According to r2SCAN+SOC, a (100) slab of intermetallic Ca₂Ir₂In (P4/mbm) (10.3 Å film) has a work function of 2.9 eV.
According to r2SCAN+rVV10, a (101) slab of intermetallic FeCu₂Al₄ (I4/mmm) (11.5 Å film) has a work function of 4.6 eV.
At the vdW-DF2 level, the (010) surface of Y6ZnSe5 (C2/m) (12.1 Å film) shows a work function of 3.3 eV.
According to HSE06, a (100) slab of intermetallic AuIn₈ (I4/mmm) (9.8 Å film) (remark: doubtful) has a work function of 3.8 eV.
According to r2SCAN+SOC, the (101) surface of YSc2Pd3 (P4/mmm) (9.4 Å film) has a work function of 3.4 eV.
At the r2SCAN+D3(BJ) level, an atomically thin sheet of CuO₂ (copper oxide) (R3̄m) (1 layer) shows a work function of 7.8 eV.
At the PBEsol level, a (110) slab of Mn₂FeAs (manganese iron arsenide) (F4̄3m) (10.0 Å film) (remark: doubtful) shows a work function of 4.6 eV.
According to LDA, the (100) surface of Mn2Hg5 (P4/mbm) (14.6 Å film) has a work function of 2.9 eV.
At the PBEsol level, the (100) surface of Pd8InAl2 (C2/m) (6.4 Å film) shows a work function of 4.7 eV.
At the r²SCAN level, a (001)-cut slab of intermetallic CoNi₂ (about 12 Å thick ({111} on the underlying cubic axes), with Fe for the outermost Ni) shows a work function of 5.2 eV.
At the r2SCAN+rVV10 level, a (101̄1) slab of intermetallic NiSn (P6/mmm) (5.2 Å film) shows a work function of 4.5 eV.
According to r²SCAN, a (001) slab of intermetallic AgAl (Fd3̄m) (6.0 Å film) has a work function of 4.4 eV.
At the r²SCAN level, a (100) slab of TaW₂B₄ (tantalum tungsten boride) (Immm) (7.7 Å film) shows a work function of 4.5 eV.
At the SOGGA level, a (110) slab of intermetallic Ti₃TaRu₂ (P4/mmm) (4.3 Å film) shows a work function of 4.2 eV.
According to r²SCAN, a (0001) slab of intermetallic Ag₃Cu (P6₃/mmc) (9.1 Å film) has a work function of 4.5 eV.
According to r2SCAN+D3(BJ)-ATM, a (110) slab of CaScHf₂N₄ (calcium scandium hafnium nitride) (Imma) (6.9 Å film) has a work function of 2.0 eV.